Computed values

rev-vdW-DF2 run on Ru(EtCp)(dmpd) adsorbed on Ru(0001) precovered with 7.5 NH per nm², 1.59 nm² cell, dmpd: 2,4-dimethylpentadienyl finished: q_Bader(ads) = -0.08 e, work function change upon adsorption, ΔΦ = 0.24 eV, harmonic ν_max of the adsorbate = 3130 cm^-1
rev-vdW-DF2 run on MoCp(CO)2(NO) adsorbed on Mo(110) precovered with 4.6 H per nm², lateral cell area: 1.75 nm² finished: q_Bader(ads) = -2.82 e, work function change upon adsorption, ΔΦ = -0.54 eV, harmonic ν_max of the adsorbate = 3159 cm^-1